Calculated properties

## OH-terminated α-cristobalite SiO2(101), 4.9 single SiOH/nm², reaction O-InMe2* + O3 → O-InMe(OOOMe)* (oxidant's insertion; following O-H* + InMe3 → O-InMe2* + CH4; the grafted In is bonded to one O and one OH of the surface), in-plane supercell area 1.63 nm²
r2SCAN+rVV10 results
ZPE correction to the apparent activation barrier, measured from the separated reactants: -0.03 eV
ΔE_ZPE of the product state, referenced to the separated reactants: 0.16 eV